DFT results

Task: estimate the ωB97M-V//ωB97X-D3(BJ) result for the polar dissociation of an isolated MnI2 molecule to MnI⁺ and I⁻ by electron impact (remark: not checked against measurements).
Answer: thermochemical threshold at 0 K 7.84 eV

Q: What does r2SCAN-D4//ωB97X-D3(BJ) give for the gas-phase electron–InH(NH3) collision process yielding the In(NH3)⁺ fragment ion, a neutral H atom and 2 free electrons (remark: not checked against measurements)?
A: The thermochemical threshold at 0 K is 7.54 eV.

Task: estimate the B2GP-PLYP-D3(BJ)//ωB97X-D3(BJ) result for the gas-phase electron-impact dissociative ionization AlCl3(PH3) + e⁻ → PH3⁺ + AlCl3 + 2e⁻ (remark: not checked against measurements).
Answer: thermochemical threshold at 0 K 10.53 eV

Q: What does r2SCAN-D4//ωB97X-D3(BJ) give for the gas-phase dissociative ionization e⁻ + Ti(C5Me5)(OMe)3 → Ti(C5Me5)(OMe)2 + OCH3⁺ (rearranged) + 2 e⁻ (remark: not checked against measurements)?
A: The thermochemical threshold at 0 K is 11.17 eV.

Q: What does ωB97M-V//ωB97X-D3(BJ) give for the gas-phase dissociative electron attachment e⁻ + Ir(MeCp)(C4H6) → Ir(MeCp)⁻ + 1,3-C4H6 (ligand: butadiene) (remark: not checked against measurements)?
A: The thermochemical threshold at 0 K is 3.65 eV.

Q: What does B2GP-PLYP-D3(BJ)//ωB97X-D3(BJ) give for the gas-phase ion-pair formation e⁻ + Zr(OMe)3(SMe) → Zr(OMe)3⁺ + SMe⁻ + e⁻ (remark: not checked against measurements)?
A: The thermochemical threshold at 0 K is 7.80 eV.

Q: What does ωB97M-V//ωB97X-D3(BJ) give for the gas-phase dissociative ionization e⁻ + InCl2(NEtMe) → InCl(NEtMe)⁺ (rearranged) + Cl + 2 e⁻ (remark: not checked against measurements)?
A: The thermochemical threshold at 0 K is 10.75 eV.

Q: What does B2GP-PLYP-D3(BJ)//ωB97X-D3(BJ) give for the gas-phase dissociative electron attachment e⁻ + nHexNH2 → CH3CH2CH2CH2CH2⁻ + CH2NH2 (parent molecule: hexylamine) (remark: not checked against measurements)?
A: The thermochemical threshold at 0 K is 3.47 eV.

Task: estimate the ωB97M-V//ωB97X-D3(BJ) result for O atom elimination from SbO2Cl upon gas-phase electron capture to leave the SbOCl⁻ anion (remark: not checked against measurements; unsure, as CCSD(T) disagrees).
Answer: thermochemical threshold at 0 K 0.07 eV

Q: What does ωB97M-V//ωB97X-D3(BJ) give for the gas-phase ion-pair formation e⁻ + C2F5Br → CF2Br⁺ + CF3⁻ + e⁻ (parent molecule: bromopentafluoroethane) (remark: not checked against measurements)?
A: The thermochemical threshold at 0 K is 10.42 eV.

Task: estimate the PBE0-D3(BJ)//ωB97X-D3(BJ) result for the gas-phase dissociative ionization e⁻ + RhCp(C2H4)2 → Rh(C2H4)2⁺ + Cp + 2 e⁻ (remark: not checked against measurements; a ground state's spin is unsure).
Answer: thermochemical threshold at 0 K 10.23 eV

Task: estimate the B2GP-PLYP-D3(BJ)//ωB97X-D3(BJ) result for the gas-phase dissociative electron attachment e⁻ + Mg(SMe)2 → Mg(SMe)⁻ + SMe (remark: not checked against measurements).
Answer: thermochemical threshold at 0 K 1.83 eV